Simulation summary

DD-RSH-CAM predicts that tetragonal CS$_2$ in P4$_2$/mnm (biaxially strained by +2.25% in the (001) plane, cell otherwise fixed) has a calculated minimum direct band gap of 6.102 eV.
MACE-MPA-0 (machine-learned potential) gives monoclinic Al$_5$N$_3$As$_2$ in Cm a lowest Γ-point phonon frequency excluding acoustic modes (imaginary reported as negative) of 85.30 cm⁻¹.
HSE06 hybrid DFT predicts that rhombohedral CdMoF$_6$ in R-3 ((0001) plane strained biaxially by -0.8%) (remark: doubtful: it relaxed to a cell whose proportions differ from the given one's by over 8%) has a largest local spin magnetic moment μ$_{spin}$ of 1.288 Bohr magnetons, an E$_{strain}$ of 0.102 meV atom⁻¹ and a mean in-plane normal stress in the tension-positive convention of -0.110 GPa.
B3PW91 gives monoclinic La$_2$AgAs$_2$O in C2/m (+1.6% strain applied along the [001] axis) a calculated electronic band gap of 0.8 eV.